Computed values

compound; space group; case; theory; remark; electron effective mass [m0]
bulk Janus 3R-MoSSe; -; two-dimensional (2D) nanosheet, 2L; PBE+D3(BJ); doubtful; 0.56
InGaS₂; P6₃mc; two-dimensional (2D) nanosheet, 2L; r2SCAN+D4; -; 0.22
Sc₃InSi₄O₁₄; C2; -; GGA-PBEsol; -; 0.65
NaLiTa₂O₆; R3; -; GGA-PBE; -; 0.90